DFT results

## freestanding (112)-oriented tetragonal Hf0.5Zr0.5O2 (P42/nmc) thin film with a thickness of 8 cation layers, indices in the a, b, c = 3.6, 3.6, 5.2 Å setting, Hf/Zr alternating plane by plane, after adsorption of 2 H2O per side per 37 Å² cell
PBEsol on r2SCAN+rVV10 geometries results
remark: not checked against measurements; it may have no barrier to the lower form; only metastable
energy with respect to the bulk monoclinic (P21/c) phase and isolated H2O at 0 K: 142.4 meV per cation

## vacuum-separated ZrO2 (111) slab containing 5 cation layers and constructed from the monoclinic structure (space group P21/c), H2O adsorbed on both faces, 2 per 49 Å² on each
one-shot HSE06 on r2SCAN+rVV10 orbitals and geometries results
remark: not checked against measurements
energy with respect to the bulk monoclinic (P21/c) phase and isolated H2O at 0 K: 109.4 meV per cation

## free-standing (100) slab of polar orthorhombic (Pca21) HfO2 with 6 cation layers, polar axis ∥ c, double-sided H2O adsorption at 1 per 25 Å² per face
r2SCAN+rVV10 results
remark: not checked against measurements
energy with respect to the bulk monoclinic (P21/c) phase and isolated H2O at 0 K: 201.7 meV per cation
E_rel of the parent crystal (reference: bulk monoclinic P21/c): 44.8 meV per cation